Within GGA-PBE, Cd4Mg3SeTe6 (R3m, No. 160) is found to have an electron effective mass m* of 0.12 m₀.

GaAlBP3 (C222_1, No. 20) (shear strain of +1.5% between the [010] and [001] directions) was studied in GGA-PBEsol, where its electron effective mass m* equals 0.34 m₀.

lithium silver chloride (LiAgCl2) (R-3m, No. 166) was studied in PW91, where its electron effective mass m* equals 0.56 m₀.

Within GGA-PBE, tungsten molybdenum telluride (WMo3Te8) (Imm2, No. 44) (uniaxially strained by +1% along [100]) (remark: doubtful: the k-points may have missed a band edge, or a crossing of bands) is found to have an electron effective mass m* of 0.50 m₀.

ZrSi2O6 (C222, No. 21) was studied in LAK, where its electron effective mass m* equals 0.57 m₀.

Within vdW-DF-cx, SiGe5N8 (Pm, No. 6) (shear strain of +1.5% between the [010] and [001] directions) is found to have an electron effective mass m* of 0.30 m₀.

PbCd2S2Se (P3m1, No. 156) was studied in GGA-PBEsol (remark: doubtful), where its electron effective mass m* equals 0.25 m₀.

Within rev-vdW-DF2, magnesium tin zinc oxide (MgSn2ZnO4) (Imm2, No. 44) (3 GPa) is found to have an electron effective mass m* of 0.26 m₀.

copper indium gallium oxide (Cu4InGa3O8) (C2/m, No. 12) was studied in revPBE, where its electron effective mass m* equals 0.47 m₀.

LaSc2S4I (P4/mmm, No. 123) was studied in DFT-LDA, where its electron effective mass m* equals 0.71 m₀.

Within GGA-PBE, Sc3AlO6 (R3) is found to have an electron effective mass m* of 2.46 m₀.

Al2GaP2As (Cm, No. 8) was studied in GGA-PBE, where its electron effective mass m* equals 0.18 m₀.